Computed values

r2SCAN+rVV10 gives GdNaRb₂Cl₆ (I4/m, no. 87) a density of 3.20 g cm⁻³, an energy above the convex hull of competing phases of 13 meV atom⁻¹ and an atomisation energy per atom of 3.96 eV atom⁻¹.
a fit to the RPA's screening (on r2SCAN's bands) predicts that In₂BeS₄ (Fd3̄m, no. 227) has a reciprocal screening length of 1.29 Å⁻¹.